Computed values

We ran r²SCAN on the (100) surface plane of Fe<sub>4</sub>Co<sub>3</sub> (space group I4/mmm, No. 139) (5.6-Å-thick slab) and found that its average nearest-neighbour interatomic distance is 2.370 Å, its slab thickness between the outermost nuclei is 4.120 Å and its shortest nearest-neighbor distance is 2.355 Å.

We ran r²SCAN on the (110) surface plane of Ag<sub>2</sub>PbBr<sub>4</sub> (space group C2/m, No. 12) (4.2-Å-thick slab) and found that its average nearest-neighbour interatomic distance is 2.583 Å, its slab thickness between the outermost nuclei is 3.597 Å and its shortest nearest-neighbor distance is 2.516 Å.

When a slab model of the (001) surface of Y<sub>4</sub>Ga<sub>2</sub>N (around 15 Å in thickness, indices relative to the ordered structure's axes, outermost Y exchanged for Dy) is calculated with GGA-PBEsol, the average nearest-neighbour interatomic distance is 2.537 Å, the thickness between the outermost atoms is 12.14 Å and the substituent–host NN distance in the slab is 2.398 Å.

We ran r²SCAN on the (100) surface plane of ZrAsS (space group Immm, No. 71) (7.2-Å-thick slab) and found that its average nearest-neighbour interatomic distance is 2.518 Å, its slab thickness between the outermost nuclei is 5.870 Å and its shortest nearest-neighbor distance is 2.373 Å.